Calculated properties

Task: estimate the DFT-PBEsol result for the (100) surface of Ti4MoN5 (C2/m, #12) (d_slab = 17.2 Å).
Answer: average nearest-neighbor distance 2.029 Å, film thickness t from the outermost nuclear positions 16.03 Å and minimum atomic pair distance r_min 1.884 Å

Q: What does DFT-PBEsol give for the (100) surface of Zn6TeS2Se3 (C2, #5) (d_slab = 6.0 Å)?
A: The average nearest-neighbor distance is 2.332 Å, the film thickness t from the outermost nuclear positions is 4.456 Å and the minimum atomic pair distance r_min is 2.264 Å.

Task: estimate the DFT-PBEsol result for the (100) surface of MnP-type CrP (Pnma) (7.9 Å film) (remark: doubtful).
Answer: average nearest-neighbor distance 2.288 Å, film thickness t from the outermost nuclear positions 7.021 Å and minimum atomic pair distance r_min 2.248 Å

Task: estimate the DFT-PBE result for the (100) surface of Sc3In2N5 (C2/m, #12) (d_slab = 14.0 Å).
Answer: average nearest-neighbor distance 2.199 Å, film thickness t from the outermost nuclear positions 12.82 Å and minimum atomic pair distance r_min 2.008 Å

Q: What does DFT-PBEsol give for the (100) surface of In3P2Sb (I-4m2, #119) (d_slab = 4.3 Å)?
A: The average nearest-neighbor distance is 2.536 Å, the film thickness t from the outermost nuclear positions is 4.756 Å and the minimum atomic pair distance r_min is 2.474 Å.

Task: estimate the DFT-PBE result for a sheet of In6Te5S.
Answer: average nearest-neighbor distance 2.760 Å, geometric thickness (center to center of the outermost atoms) 5.686 Å, lattice constant a 7.419 Å, mean Te–neighbor distance (3 nearest neighbors) 2.869 Å and mean S–neighbor distance (3 nearest neighbors) 2.582 Å

Q: What does DFT-PBE give for the (10-10) surface of Hf2TiC3 (P-3m1, #164) (d_slab = 5.6 Å)?
A: The average nearest-neighbor distance is 2.080 Å, the film thickness t from the outermost nuclear positions is 4.200 Å and the minimum atomic pair distance r_min is 1.996 Å.

Task: estimate the DFT-PBE result for a (100) film of ScAg2 (about 7 Å thick, with Mg for the outermost Ag).
Answer: average nearest-neighbor distance 2.912 Å, geometric thickness (center to center of the outermost atoms) 5.814 Å and shortest interatomic distance between a substituted site and the remainder of the film 2.989 Å

Task: estimate the DFT-PBE result for the (11-20) surface of Sc3AlN4 (R-3m, #166) (d_slab = 6.3 Å).
Answer: average nearest-neighbor distance 2.007 Å, film thickness t from the outermost nuclear positions 4.643 Å and minimum atomic pair distance r_min 1.886 Å

Task: estimate the DFT-PBEsol result for the (100) surface of In3GaTe4 (I-42m, #121) (d_slab = 12.4 Å).
Answer: average nearest-neighbor distance 2.858 Å, film thickness t from the outermost nuclear positions 11.23 Å and minimum atomic pair distance r_min 2.627 Å

Q: What does DFT-PBE give for the (001) surface of rock-salt lithium chloride (d_slab = 12.9 Å)?
A: The average nearest-neighbor distance is 2.524 Å, the film thickness t from the outermost nuclear positions is 10.43 Å and the minimum atomic pair distance r_min is 2.453 Å.

Task: estimate the DFT-PBE result for the (100) surface of Na4ZrCO6 (C2, #5) (d_slab = 4.7 Å).
Answer: average nearest-neighbor distance 1.831 Å, film thickness t from the outermost nuclear positions 3.109 Å and minimum atomic pair distance r_min 1.287 Å

Q: What does DFT-PBEsol give for a (111) film of Mg3Cd (≈13 Å thick, Cd → Sn substitution at the outermost Cd sites)?
A: The average nearest-neighbor distance is 3.093 Å, the geometric thickness (center to center of the outermost atoms) is 10.23 Å and the shortest interatomic distance between a substituted site and the remainder of the film is 3.085 Å.

Task: estimate the PBE+D3(BJ) result for a sheet of delta-gallium monoselenide (2 ML).
Answer: average nearest-neighbor distance 2.468 Å, geometric thickness (center to center of the outermost atoms) 12.79 Å and average interlayer spacing 7.962 Å

Task: estimate the DFT-PBE result for a sheet of Pd2TeSeS2.
Answer: average nearest-neighbor distance 2.350 Å, geometric thickness (center to center of the outermost atoms) 1.605 Å, lattice constant a 5.696 Å, unit-cell edge length b 5.862 Å, mean Se–neighbor distance (3 nearest neighbors) 2.405 Å and mean S–neighbor distance (3 nearest neighbors) 2.363 Å

Q: What does DFT-PBEsol give for the (10-10) surface of Al2S3 (dialuminum trisulfide) (R-3c, #167) (d_slab = 7.0 Å)?
A: The average nearest-neighbor distance is 2.257 Å, the film thickness t from the outermost nuclear positions is 5.949 Å and the minimum atomic pair distance r_min is 2.187 Å.

Task: estimate the DFT-PBEsol result for the (10-10) surface of CuAl3 (P-3m1, #164) (d_slab = 9.6 Å).
Answer: average nearest-neighbor distance 2.552 Å, film thickness t from the outermost nuclear positions 7.336 Å and minimum atomic pair distance r_min 2.477 Å

Task: estimate the DFT-PBE result for the (110) surface of HfTi2N3 (I4/mmm, #139) (d_slab = 8.7 Å).
Answer: average nearest-neighbor distance 2.079 Å, film thickness t from the outermost nuclear positions 6.722 Å and minimum atomic pair distance r_min 2.019 Å

Q: What does DFT-PBEsol give for the (100) surface of AgCuIn4 (I422, #97) (d_slab = 6.8 Å)?
A: The average nearest-neighbor distance is 2.728 Å, the film thickness t from the outermost nuclear positions is 5.522 Å and the minimum atomic pair distance r_min is 2.693 Å.

Q: What does rVV10 give for a sheet of AgCdSb3 (I4mm) (2 layers)?
A: The average nearest-neighbor distance is 2.937 Å, the geometric thickness (center to center of the outermost atoms) is 14.21 Å and the average interlayer spacing is 8.558 Å.

Task: estimate the DFT-PBEsol result for the (010) surface of brookite TiO2 (Pbca) (9.2 Å film).
Answer: average nearest-neighbor distance 1.850 Å, film thickness t from the outermost nuclear positions 8.821 Å and minimum atomic pair distance r_min 1.787 Å

Task: estimate the DFT-r2SCAN result for the (100) surface of GeSiO4 (P21) (4.3 Å film).
Answer: average nearest-neighbor distance 1.644 Å, film thickness t from the outermost nuclear positions 2.324 Å and minimum atomic pair distance r_min 1.596 Å

Q: What does DFT-r2SCAN give for the (001) surface of rutile-type calcium dibromide (d_slab = 8.8 Å)?
A: The average nearest-neighbor distance is 2.798 Å, the film thickness t from the outermost nuclear positions is 6.833 Å and the minimum atomic pair distance r_min is 2.771 Å.

Q: What does DFT-PBEsol give for the (11-20) surface of InGa4Sb5 (R3m) (4.4 Å film)?
A: The average nearest-neighbor distance is 2.628 Å, the film thickness t from the outermost nuclear positions is 3.131 Å and the minimum atomic pair distance r_min is 2.606 Å.